Formula	Case	Functional	Remark	Result
ZnO (wurtzite, P6_3mc)	stress-free, lowest unconstrained path found for polarization reversal in 48 formula units	HSE06 on r2SCAN+rVV10 geometries	-	calculated band gap (at the transition state) 2.59 eV
wurtzite-structure ZnO with 4.17% of its cation sites occupied by Sr	fully relaxed, single Zn46Sr2O48 SQS	HSE06 on r2SCAN+rVV10 geometries	this method missed its lab check	calculated band gap (counting any defect levels) 2.64 eV
Zn0.67Mg0.33O in the wurtzite structure with 2.08% of its O atoms removed without charge compensation	fully relaxed, single Zn32Mg16O47 SQS	DFT-PBEsol	the same calculation in HSE06 missed its lab check	calculated band gap (counting any defect levels) 1.63 eV
tin-doped Hf0.5Zr0.5O2, antipolar orthorhombic phase (Pbca), dopant concentration 12.5% of cation sites	fully relaxed, single Hf14Zr14Sn4O64 SQS	DFT-PBEsol	not checked against measurements	calculated band gap (counting any defect levels) 3.66 eV